DFT results

With transition-state theory on rev-vdW-DF2//r²SCAN+rVV10, we obtain for bis(ethylcyclopentadienyl)ruthenium adsorbed on a full inhibitor layer of aniline (bound by aniline → C6H6N* + ½ H2; 3.4 per nm²) on bare WC(0001), ending in W (0.88 nm² cell) (remark: not checked against measurements; crowded by its periodic images; with estimated vibrations) a Arrhenius activation energy of molecular desorption (250 °C) of 0.83 eV, a log10 of the rate constant of molecular desorption in s⁻¹ (150 °C) of 8.4, a log10 of the rate constant of molecular desorption in s⁻¹ (250 °C) of 10.3 and a log10 of the rate constant of molecular desorption in s⁻¹ (350 °C) of 11.5.
With r2SCAN, we obtain for Ga on Ir's site at the intrinsic stacking fault on (111) in cubic iridium (Ir) in Fm-3m, #225 (remark: this method missed its lab check) a change in the fault energy per 1% of sites (estimated for a dilute random solution) of -19.1 mJ/m².
Calculations on the AlH2(CH3)* fragmentation step giving AlH2* + CH3* on an IrAl(110) slab with an Al/Ir mixed termination with r²SCAN+rVV10//rev-vdW-DF2 (remark: the same calculation in rev-vdW-DF2 missed its lab check; a bond is so stretched that an adsorbate may be little more than its pieces; the barrier may be far too high, as the path may not begin at the reactant's lowest pose) yield an activation barrier from the adsorbed reactant of 1.53 eV.
With r²SCAN + T-matrix and Boltzmann transport, we obtain for La on C's site in C in Fd-3m (charge -1, no free-carrier scattering) (remark: this method missed its lab check on dopants that give free carriers) a threshold defect concentration (lowering the lattice thermal conductivity at 300 K by 10%) of 1.3e+18 cm⁻³ and a threshold defect concentration (lowering the lattice thermal conductivity at 300 K by 50%) of 1.4e+19 cm⁻³.
With ωB97M-V/SMD//B3LYP-D4, we obtain for the Si(OH)3-SnH3 + CH3C(O)OOH reaction in water (Si-Sn bond oxidation, cluster model of SiGeSn) (3 additional explicit water molecules, 1 M etchant, stepwise oxidation) (remark: this method missed its lab check) a Gibbs energy of the reactant complex relative to the separated reactants (25 °C) of 12.8 kJ/mol, a Gibbs energy of the first transition state relative to the separated reactants (Si-O forms, 25 °C) of 62.8 kJ/mol, a Gibbs energy of the first intermediate relative to the separated reactants (adduct, 25 °C) of 53.4 kJ/mol, a Gibbs energy of the second transition state relative to the separated reactants (Si-Sn breaks and H transfer, 25 °C) of 55.3 kJ/mol, a Gibbs energy of the second intermediate relative to the separated reactants (with the bond broken and a new group on the center, 25 °C) of 34.0 kJ/mol and a Gibbs energy of the third transition state relative to the separated reactants (Sn-O forms and O-O breaks, 25 °C) of 54.1 kJ/mol.
Calculations on a Ta-on-Al substitution in cubic scandium trialuminide (Al3Sc) in Pm-3m, #221 (element-rich limits at μi = μi(pure element) or where a vacancy formation energy reaches zero, other compounds neglected) with RPBE on r²SCAN geometries (remark: not checked against measurements) yield a solution energy (Al-rich, Ta from bulk Ta) of 1.13 eV and a solution energy (Sc-rich, Ta from bulk Ta) of 0.55 eV.
With r²SCAN+rVV10, we obtain for the coincidence interface of Ru(0001) with N-terminated wurtzite AlN(000-1) (4:3 coincidence cell, rotation angle 30°, AlN strained by 0.5% and 0.5%) (remark: the same calculation in r2SCAN missed its lab check; an idealized interface) a work of adhesion of 4.11 J/m².
Calculations on an interstitial H2O (molecular or as 2 OH) in low-density amorphous InGaZnO4 (ρ = 5.24 g/cm³) (at a site beside a void where it rests at charge 0 as two hydroxyls, with O bonded to Ga at 1.89 Å, In at 2.20 Å, and O bonded to Zn at 2.11 Å, Zn at 2.12 Å, In at 2.28 Å) with DD-PBE0 (remark: a learned potential made the glass; not checked against measurements, and a related check on crystals missed; one site in one model; includes a lasting rearrangement of the glass) yield an energy as two hydroxyls less that as the whole molecule of -0.22 eV.
With r²SCAN+rVV10, we obtain for the reaction [C2H5S2]* + MoO2Cl2 → Cl* + [C2H5S2]MoO2Cl at a full inhibitor layer of 1,2-ethanedithiol (bound by ethanedithiol + OH* → C2H5S2* + H2O; 2.7 per nm²) on OH-terminated amorphous Al2O3 (7.2 OH nm⁻²) (1.11 nm² surface unit cell) (remark: an unconfirmed saddle; one patch of a glass that a learned potential made; the slab has a lower form) a reacting Mo-S distance at the transition state of 2.41 Å, a reacting Cl-Al distance at the transition state of 2.52 Å, a reacting Mo-Cl distance at the transition state of 2.57 Å and a reacting S-Al distance at the transition state of 2.61 Å.
With optB88-vdW//rev-vdW-DF2, we obtain for bond cleavage in MoO2(NH3)Br2* yielding MoO2(NH2)Br2* and H* on the Mo/N-terminated (001) facet of β-phase Mo2N (remark: the same calculation in rev-vdW-DF2 missed its lab check; a much lower path may exist) an activation barrier from the adsorbed reactant of 1.95 eV.
With r²SCAN+rVV10, we obtain for the etch step (*Si)SiH3 + *Ge-H → *Si + *Ge + SiH4(g) (SiH4 leaving, with a neighbour's H; once the site has reacted with 2 H2) on H-terminated Si0.5Ge0.5(100)-(2×1) with one H per dimer atom (before its 2.35 Å bond breaks, the reacting Si has bonded neighbors H at 1.48, 1.48, 1.49 Å and Si at 2.35 Å, simulation cell area 1.22 nm²) (remark: may include the relief of strain in an etched pit; one random arrangement of the alloy) a zero-point correction to the reaction energy (to the separated products) of -0.07 eV.
Calculations on C14 YOs2 in P6_3/mmc, #194 (relaxed using the r2SCAN functional) with r²SCAN+SOC yield a product ρλ of resistivity and mean free path (constant mean free path, along a) of 16.7 ×10⁻¹⁶ Ω m², a product ρλ of resistivity and mean free path (constant mean free path, along c) of 8.95 ×10⁻¹⁶ Ω m² and a product ρλ of resistivity and mean free path (constant mean free path, from the conductivity's mean over directions) of 13.0 ×10⁻¹⁶ Ω m².
With PBEsol ΔSCF on r²SCAN+rVV10 geometries, we obtain for a Si atom (bonded to 4 O) of gaseous tris(tert-butoxy)(hydroxy)silane (Si(OH)(OtBu)3) (isolated molecule) a core-level Si 2p3/2 binding energy (from the vacuum level, calibrated to one measured line) of 107.34 eV and a core-level Si 2p3/2 binding-energy shift (relative to Si bonded to 4 H in gaseous SiH4) of 0.24 eV.
With transition-state theory on r²SCAN+rVV10, we obtain for the reaction [C6H6N]* + Ru(EtCp)2 → EtCp* + [C6H6N]Ru(EtCp) (Ru(EtCp)2 = bis(ethylcyclopentadienyl)ruthenium) at a full inhibitor layer of aniline (bound by aniline + OH* → C6H6N* + H2O; 4.2 per nm²), less one molecule per cell, on Cu native-oxide surrogate, Cu2O(100) with 5.6 bridging OH per square nanometer (1.43 nm² surface unit cell, gas-phase pressure of 10 Pa) (remark: not checked against measurements; a surface atom is drawn up, over an unknown barrier; from a constrained structure, not a true saddle; with estimated vibrations) a log10 of the prefactor of the reaction from the adsorbed state in s⁻¹ (250 °C) of 12.5 and a log10 of the rate constant of the reaction from the adsorbed state in s⁻¹ (250 °C) of -33.2.
Calculations on the reaction O-H* + Ru(C6H6)(chd) → O-Ru(chd)(C6H6·H)* (Ru(C6H6)(chd) = (benzene)(1,3-cyclohexadiene)ruthenium) on OH-terminated amorphous HfO2 (6.7 OH nm⁻²) (1.19 nm² surface unit cell, gas-phase pressure of 10 Pa) with transition-state theory on optB88-vdW//r²SCAN+rVV10 (remark: r2SCAN+rVV10 missed its lab check on sticking probabilities; a lower path may exist; one patch of a glass that a learned potential made; the product can fall back, so it assumes a further step that takes 1 s; with estimated vibrations) yield a log10 of the net rate per site in s⁻¹, ignoring competing reactions (150 °C) of -12.7, a log10 of the net rate per site in s⁻¹, ignoring competing reactions (250 °C) of -12.2, a log10 of the net rate per site in s⁻¹, ignoring competing reactions (350 °C) of -12.7 and a log10 of the net rate per site in s⁻¹, ignoring competing reactions (450 °C) of -13.0.
Calculations on the gas-phase dissociative electron attachment e⁻ + HfPh(OMe)3 → Hf(OMe)3 + Ph⁻ with PBE0-D3(BJ)//ωB97X-D3(BJ) (remark: not checked against measurements) yield a thermochemical threshold energy at 0 K of 2.80 eV.
Calculations on the polar Pca2₁ phase of ZrO2 with 6.25 cat.% La and H on 3.12% of anion sites (zero pressure, one Zr30La2O62H2 SQS) with PBEsol (remark: not checked against measurements) yield a lattice constant a of 5.279 Å, a lattice constant b of 5.080 Å and a lattice constant c of 5.108 Å.
Calculations on a Ga atom (bonded to 4 O; to 5 O without the defect; 2.21 Å from the defect) at an O vacancy (charge 0; the missing O was bonded to 1 In, 2 Ga and 1 Zn; nearest metals In at 1.7 Å, Ga at 2.0 Å, Zn at 2.1 Å, Ga at 2.2 Å and In at 3.7 Å) in amorphous oxide with a metal composition of In:Ga:Zn = 3:1:2 with LAK on r²SCAN geometries (remark: such values missed their lab check; a learned potential made the glass; it may ionize in a larger cell; the sign means little, as η is near 1) yield a quadrupole coupling C_Q of ⁷¹Ga of -19.3 MHz.
With rev-vdW-DF2, we obtain for the band of the torsion of OH2 bonded to Ga (the 2nd highest in wavenumber of 3 such; one mode per cell) on GaN(0001) with a full mixed monolayer on the first-layer Ga atoms (75% OH, 25% H2O) (1.0 nm² supercell) (remark: not checked against measurements; the slab has an unscreened polarization field) an infrared intensity (per cell, field normal to the surface) of 0.0 km/mol.
With HSE06, we obtain for C on O's site in MgO in Fm-3m (charge +2, spin 1, about C2v symmetry, nucleus: C with 1 O at 1.39 Å and 4 Mg at 2.10 to 2.30 Å, part of the defect and with the most spin) (remark: this charge is never the stable one) a principal ¹³C hyperfine value (smallest in size) of -22.4 MHz, a principal ¹³C hyperfine value (middle in size) of 85.4 MHz, a principal ¹³C hyperfine value (largest in size) of 87.7 MHz and a core-polarization part of the isotropic ¹³C hyperfine coupling of -79.2 MHz.
Calculations on the aqueous cleavage of the Ge-Ge bond of GeH3-GeH3 (a cluster model of germanium) by HF2⁻ (plus 3 explicit H2O, etchant conc. 1 M, proceeding directly with no adduct on a path other than the lowest found) with r²SCAN-D4/SMD//B3LYP-D4 (remark: this method missed its lab check; rough, as a constrained structure stands in for a saddle; ωB97M-V's barriers for Ge and SiGe are far above those from measured etch rates) yield a Gibbs energy barrier at 25 °C (largest rise from the reactants or any minimum reached first) of 149.5 kJ/mol.
With TASK, we obtain for near-interfacial nitrogen vacancy in the Si3N4/Si(111) system (d = 1.2 Å from interface 2 into a-Si3N4, local coordination 3 × Si) (remark: one site in one model; the same calculation in HSE06 missed its lab check) an effective correlation energy U (charge 0) of 0.67 eV.
Calculations on the gas-phase dissociative electron attachment e⁻ + ZnMe(NEtMe) → Zn(NEtMe) + CH3⁻ with PBE0-D3(BJ)//ωB97X-D3(BJ) (remark: not checked against measurements) yield a thermochemical threshold energy at 0 K of 3.24 eV.
Calculations on a Nb-on-Al substitution in B2 ruthenium aluminide in Pm-3m, #221 with r2SCAN (remark: not checked against measurements) yield an isotropic principal value of the elastic dipole (positive if it expands the crystal) of 7.3 eV.
With HSE06-D3(BJ)//r²SCAN+rVV10, we obtain for the reaction Li* + F* + HCl(g) → Li vacancy + LiCl(g) + HF(g) at a top Li atom (originally bonded to 5 F) on LiF(100) (1.18 nm² cell) (remark: r2SCAN+rVV10 missed its lab check on which materials etch) an overall reaction energy per atom removed of 3.81 eV.
With HSE06+D3(BJ)//r²SCAN+rVV10, we obtain for a single Ir atom adsorbed on the pristine β-Si3N4(0001) surface (remark: the same calculation in r2SCAN+rVV10 missed its lab check on metal adatoms; the surface is metastable, as it has a lower form) an adsorption energy from the free atom (negative if bound) of -5.781 eV.
With r²SCAN with half a core hole, we obtain for an O atom (neighbours Ga at 1.86 Å (which has 4 O), Ga at 1.87 Å (4 O), Zn at 2.16 Å (4 O), Zn at 2.33 Å (4 O)) in amorphous oxide with a metal composition of In:Ga:Zn = 1:3:2 (defect-free, quenched sample 2, rearranged to a lower-energy structure, broadened by 1 eV, energy axis aligned to the experimental ZnO peak) (remark: not checked against measurements; a learned potential made the glass) a peak cross-section of the O K-edge absorption (1st of 3 peaks) of 1.12 Mb, a peak cross-section of the O K-edge absorption (2nd of 3 peaks) of 1.47 Mb and a peak cross-section of the O K-edge absorption (3rd of 3 peaks) of 0.46 Mb.
Calculations on the gas-phase reaction [AlCl2(NEtMe)]2 → 2 AlCl2(NEtMe) with a collision-limit estimate on PBE0-D3(BJ) (remark: not checked against measurements) yield a log10 of an upper bound on the high-pressure rate constant in s⁻¹ (200 °C) of -9.2, a log10 of an upper bound on the high-pressure rate constant in s⁻¹ (300 °C) of -3.9 and a log10 of an upper bound on the high-pressure rate constant in s⁻¹ (400 °C) of -0.2.
With ωB97M-V/SMD//B3LYP-D4 with no outer waters, we obtain for the aqueous conversion of [Co(HO2)(OH)(H2O)4] (octahedral, quartet, ligand bound by 1 O, protonated at O) to [Co(HO2)(OH)(H2O)3] (trigonal bipyramidal, quartet, ligand bound by 1 O, protonated at O) (balanced by liquid water; ligand, in any protonation state: peroxide) (remark: not checked against measurements) a standard Gibbs energy change at 25 °C of -5.1 kJ/mol.
Calculations on MoCl5 adsorbed on a full inhibitor layer of 1-hexyne (bound by BuCCH → C6H9* + ½ H2; 5.4 per nm²), less one molecule per cell, on clean (110) surface of tungsten (1.48 nm² surface unit cell, gas-phase pressure of 10 Pa) with transition-state theory on optB88-vdW//r²SCAN+rVV10 (remark: not checked against measurements; the adsorbed precursor is ionized, so this holds only at about one per cell; with estimated vibrations) yield a log10 of the equilibrium fractional coverage by the intact molecule, ignoring reactions (400 °C) of -4.1.
Calculations on the model's 3 In atoms bonded to three O and two P in the InP in a stack of Al2O3 on In-terminated InP(001) with PBEsol on HSE06 geometries (remark: atoms' shifts narrowly missed their lab check; one small model of the interface) yield a mean initial-state In 3d binding-energy shift (relative to the mean line inside the InP) of -0.31 eV, a lowest initial-state In 3d binding-energy shift (relative to the mean line inside the InP) of -0.59 eV and a highest initial-state In 3d binding-energy shift (relative to the mean line inside the InP) of -0.13 eV.
Calculations on interstitial H in cubic BAs in F-43m (neutral, 1 unpaired electron, 1e20 defects/cm³) with r²SCAN + T-matrix and Boltzmann transport (remark: this method missed its lab check; leaves out scattering by the defect's spin or reorientation; rough, as an atom is too loosely held to be harmonic) yield a mean phonon-defect scattering rate from the force-constant change alone (1.5 THz) of 0.24 ns⁻¹, a mean phonon-defect scattering rate from the force-constant change alone (2 THz) of 0.88 ns⁻¹, a mean phonon-defect scattering rate from the force-constant change alone (3 THz) of 8.4 ns⁻¹, a mean phonon-defect scattering rate from the force-constant change alone (4 THz) of 83 ns⁻¹, a mean phonon-defect scattering rate from the force-constant change alone (6 THz) of 38 ns⁻¹ and a mean phonon-defect scattering rate from the force-constant change alone (8 THz) of 26 ns⁻¹.